Calculated properties

With DFT (PBEsol), we obtain for the (100) surface of NaMnP (sodium manganese phosphide) (No. 129) (11.1 Å film) a net moment of 0.57 μB/atom.

With DFT (PBE), we obtain for the (110) surface of TiVMnCo (P4mm) (6.2 Å film) a net moment of 0.10 μB/atom.

With DFT (PBE), we obtain for a (010) film of TiSi (about 7 Å thick, with Cu for the outermost Si) a net moment of 0.06 μB/atom.

Calculations on Cs2IrCl6 (Fm-3m) with DFT (PBEsol) yield a net moment of 0.11 μB/atom.